With PBE+D3, we obtain for Cd4HgTe5 (space group Imm2, orthorhombic) a volume per atom of 35.0 A^3/atom.
With LDA, we obtain for Al2AsSb (space group R3m, rhombohedral) (+1.5% isotropic strain within the (0001) plane) an a of 4.225 Å, a unit-cell parameter c of 20.27 Å, a theoretical density of 3.985 g/cm3, a mean distance to the closest neighbouring atom of 2.515 Å, a distance from aluminum to the closest atom in its first coordination shell of 2.452 Å and a longest Al–neighbour distance in the first coordination sphere of 2.648 Å.
Calculations on AlB7N8 (space group Cmm2) (-3% uniaxial strain along [001]) with HSE06@PBE yield a calculated direct band gap of 5.454 eV.
With PBE, we obtain for Ga4PAs3 (space group R3m) (-1.5% uniaxial strain along [0001]) a volume per atom of 22.8 A^3/atom.
Calculations on HfSn2GeO8 (space group Cmm2) with SevenNet-0 (machine-learned potential) yield a volume per atom of 11.9 A^3/atom.
Calculations on RbLaSn2S6 (space group P4/mmm, tetragonal) with PBEsol yield an E_f of -0.92 eV atom⁻¹.
Calculations on Ga2AlAsSb2 (space group P3m1, trigonal) with LDA yield a calculated direct band gap of 0.302 eV.
Calculations on GeC (space group P3m1, trigonal) with GFN1-xTB (tight binding) yield an average electron effective mass of 0.35 mₑ.